{"formula": "CuGaO2", "case": "free-standing 2D crystal", "xc": "MS2", "density of states within about 0.4 eV of the Fermi energy [states/eV per atom]": 0.303}
{"formula": "CGe2Si", "sg": "No. 115", "case": "neutral point defect V_Ge, cell size N_atoms = 32", "xc": "PBEsol", "density of states within about 0.4 eV of the Fermi energy [states/eV per atom]": 0.202}
{"formula": "S3TaTeW", "sg": "No. 156", "case": "neutral point defect Te_W, cell size N_atoms = 24", "xc": "rev-vdW-DF2", "density of states within about 0.4 eV of the Fermi energy [states/eV per atom]": 0.512}
{"formula": "Au", "sg": "No. 229", "xc": "WC", "density of states within about 0.4 eV of the Fermi energy [states/eV per atom]": 0.288}
{"formula": "orthorhombic PtSi", "xc": "PBEsol", "density of states within about 0.4 eV of the Fermi energy [states/eV per atom]": 0.249}
{"formula": "CaPtSi3", "sg": "No. 107", "xc": "LDA", "density of states within about 0.4 eV of the Fermi energy [states/eV per atom]": 0.289}
{"formula": "Co3RuSi8", "sg": "No. 221", "xc": "AM05", "density of states within about 0.4 eV of the Fermi energy [states/eV per atom]": 0.410}
{"formula": "PTa", "sg": "No. 187", "case": "point defect Mo_Ta, -1.2% biaxial strain in the (0001) plane, 1/18 doping", "xc": "WC", "density of states within about 0.4 eV of the Fermi energy [states/eV per atom]": 0.180}